First-principles data

formula  functional  remark  activation barrier from the separately adsorbed reactants [eV]
reaction CCHCHCHO* + O* → CCHCCHO* + OH* on the Mo(321) surface  optB88-vdW//rev-vdW-DF2  the same calculation in rev-vdW-DF2 missed its lab check  1.75